Simulation summary

the study of adsorption in HSE06 (starting from r²SCAN+rVV10's structures) run on Rb₂VSe₃ (Cmcm, #63), (001) surface plane finished: hydrogen adsorption energy calculated with the HSE06 hybrid functional = 0.32 eV
the study of adsorption in HSE06 (starting from r²SCAN+rVV10's structures) run on MgNiAs (Pnma, #62), (210) surface plane finished: hydrogen adsorption energy calculated with the HSE06 hybrid functional = -0.24 eV
the study of adsorption in HSE06 (starting from r²SCAN's structures) run on KPbBiTeO₆ (P2₁, #4), (100) surface plane, slab: large (remark: at this coverage) finished: hydrogen adsorption energy calculated with the HSE06 hybrid functional = -0.26 eV
the study of adsorption in HSE06 (starting from r²SCAN's structures) run on CaAl₂C₂ (P-3m1, #164), (01-11) surface plane, slab: large finished: hydrogen adsorption energy calculated with the HSE06 hybrid functional = -0.06 eV